Computed values

formula & symmetry & case & theory & remark & result \\
\hline
Rh (rhodium) & Fm$\bar{3}$m, #225 & freestanding (111) thin film (t = 1.1 nm), 5 atomic layers, with 8 O atoms/nm² adsorbed in an ordered layer on the top face & RPBE on rescaled r²SCAN geometries & functionals differ widely on its moments & density of states at the Fermi level (per atom of the conductor) 1.40 states/(eV atom) \\
Ta$_{36}$Si$_{54}$N$_{10}$ with an amorphous structure & - & melt-quenched & LDA on PBEsol geometries & a learned potential made the glass & density of states at the Fermi level 0.43 states/(eV atom) \\
Al-Lu compound Al$_{2}$Lu & Fd$\bar{3}$m, #227 & randomly distributed substitutional Lu on Al sites, 5.9 per 100 lattice sites, or 9% of the Al sites & r²SCAN on PBEsol geometries & - & density of states at the Fermi level 0.51 states/(eV atom) \\
WC (tungsten carbide) & P$\bar{6}$m2, #187 & randomly distributed substitutional Si on W sites, 11.8 per 100 lattice sites, or 24% of the W sites & r²SCAN on PBEsol geometries & some light atoms bonded to each other & density of states at the Fermi level 0.21 states/(eV atom) \\
VSi$_{2}$ (vanadium disilicide) & P6$_{2}$22, #180 & free-standing [2$\bar{1}$$\bar{1}$0] NW (diameter 0.65 nm), 12 atoms per repeat, as V4Si8 & PBEsol on rescaled r²SCAN geometries & partly reconstructed from the ideal cut; functionals differ widely on its moments & density of states at the Fermi level 0.605 states/(eV atom) \\
WSi$_{2}$ (tungsten disilicide) & I4/mmm, #139 & H atoms randomly occupying interstitial sites, 5.8 per 100 lattice sites & r²SCAN on PBEsol geometries & - & density of states at the Fermi level 0.18 states/(eV atom) \\
PtSi (platinum silicide) & Pnma, #62 & randomly distributed substitutional Pt on Si sites, 12.0 per 100 lattice sites, or 24% of the Si sites & LDA on PBEsol geometries & the perfect host distorts too; the lattice partly rebuilt itself on relaxing; a cell changed shape, which a film might not allow & density of states at the Fermi level 0.38 states/(eV atom) \\
Co (cobalt) & P6$_{3}$/mmc, #194 & N atoms randomly occupying interstitial sites, 6.2 per 100 lattice sites, begun with parallel moments & PBEsol & - & density of states at the Fermi level 0.91 states/(eV atom) \\
CoSi$_{2}$ (cobalt disilicide) & Fm$\bar{3}$m, #225 & randomly located cobalt vacancy defects (V_Co), 12.1 per 100 lattice sites, or 36% of the Co sites & r²SCAN on PBEsol geometries & - & density of states at the Fermi level 0.25 states/(eV atom) \\
TiSi (titanium monosilicide) & Pnma, #62 & free-standing [001] NW (diameter 0.48 nm), 6 atoms per repeat, as Ti3Si3 & r2SCAN & partly reconstructed from the ideal cut; magnetic here, unlike the bulk, perhaps spuriously; functionals differ widely on its moments & density of states at the Fermi level 0.239 states/(eV atom) \\
NbSi$_{2}$ (niobium disilicide) & P6$_{2}$22, #180 & freestanding (0001) thin film (t = 0.88 nm), 4 atomic layers & PBEsol on rescaled r²SCAN geometries & - & density of states at the Fermi level 0.773 states/(eV atom) \\
Al$_{3}$Sc (scandium trialuminide) & Pm$\bar{3}$m, #221 & randomly located scandium vacancy defects (V_Sc), 5.8 per 100 lattice sites, or 23% of the Sc sites & r²SCAN on PBEsol geometries & - & density of states at the Fermi level 0.30 states/(eV atom) \\